Calculated properties

BaAu3 [#191], element: Au by r²SCAN → mean screening shift of Au 4f7/2 0.15 eV
Au3Cd [#139], element: Au by r²SCAN → mean screening shift of Au 4f7/2 0.08 eV